First-principles data

At the r²SCAN molecular dynamics level, one impact of a neutral 35 eV Ar atom on surface obtained by adding 13.5 F atoms per nm² to pristine Si(100) with tilted dimers in p(2×2) order (incidence: normal, impact parameters: 0.72 Å (F, 1.0 Å above origin) and 1.81 Å (Si, 0.2 Å below origin), slab temperature: 0 K, depth origin: topmost host atom, positive downward) (remark: one trajectory, not a mean) shows a nearest-neighbor distance of the projectile at t = 32.2 fs of 2.07 Å, a nearest-neighbor distance of the projectile at t = 42.5 fs of 1.91 Å, a nearest-neighbor distance of the projectile at t = 77.8 fs of 2.52 Å, a nearest-neighbor distance of the projectile at t = 129.4 fs of 2.63 Å, a nearest-neighbor distance of the projectile at t = 198.4 fs of 3.02 Å and a nearest-neighbor distance of the projectile at t = 258.4 fs of 3.20 Å.

At the r²SCAN molecular dynamics level, one impact of a neutral 50 eV Ar atom on pristine Cu(111) (incidence angle 55° from the surface normal, impact parameters 1.26 and 0.38 Å to two top-layer Cu atoms, slab at 0 K, depth measured from the topmost host atom, positive inward) (remark: one trajectory, not a mean) shows a nearest-neighbor distance of the projectile at t = 26.1 fs of 1.66 Å, a nearest-neighbor distance of the projectile at t = 30.7 fs of 1.54 Å, a nearest-neighbor distance of the projectile at t = 41.4 fs of 1.46 Å, a nearest-neighbor distance of the projectile at t = 56.2 fs of 2.71 Å, a nearest-neighbor distance of the projectile at t = 71.5 fs of 3.41 Å and a nearest-neighbor distance of the projectile at t = 86.8 fs of 4.43 Å.

According to r²SCAN molecular dynamics, one impact of a neutral 25 eV Ar atom on fluorinated monoclinic HfO2(-111), with 18.3 F per nm², after adding 3.1 HF per nm² (incident along the surface normal, aim point 0.1 Å from the topmost Hf, trajectory 0.82 Å from F (1.7 Å above the top) and 0.10 Å from a top Hf, T = 0 K, depth measured down from the topmost host atom (negative above)) (remark: one trajectory, not a mean) has a nearest-neighbor distance of the projectile at t = 53 fs of 2.17 Å, a nearest-neighbor distance of the projectile at t = 64.9 fs of 2.57 Å, a nearest-neighbor distance of the projectile at t = 76.9 fs of 3.05 Å and a nearest-neighbor distance of the projectile at t = 88.9 fs of 3.49 Å.

According to r²SCAN molecular dynamics, one impact of a neutral 50 eV Ar atom on bare TiN(100) surface (incident at 55° from the normal, on a line that passes 1.89 Å from N at the top and 1.72 Å from Ti 0.2 Å below the top, slab at 0 K, depths below the host's highest atom, negative above it) (remark: one trajectory, not a mean) has a nearest-neighbor distance of the projectile at t = 26.1 fs of 2.07 Å, a nearest-neighbor distance of the projectile at t = 30.5 fs of 2.01 Å, a nearest-neighbor distance of the projectile at t = 43 fs of 1.53 Å, a nearest-neighbor distance of the projectile at t = 60.7 fs of 2.04 Å, a nearest-neighbor distance of the projectile at t = 86.8 fs of 3.10 Å and a nearest-neighbor distance of the projectile at t = 106.1 fs of 4.21 Å.